At the r²SCAN level, Ga5P4As (I-4m2) shows a ρ_calc of 4.387 g cm⁻³, an average nearest-neighbor distance ⟨d_NN⟩ of 2.373 Å, a lattice parameter along the a axis of 3.885 Å, a c-axis lattice parameter of 27.45 Å and a ⟨d⟩ from the Ga site to its 4 NNs of 2.379 Å.